Simulation summary

Q: What does RPBE on rescaled rev-vdW-DF2 geometries give for Si in place of one Co atom 1.9 Å below the ferromagnetic Co(0001) surface (remark: the same calculation in rev-vdW-DF2 missed its lab check on pure metals)?
A: The substitution energy of Si for Co relative to solid Si and ferromagnetic bulk Co is -0.70 eV and the ΔE_seg (this site minus the equivalent site at 4.0 Å depth) is 0.15 eV.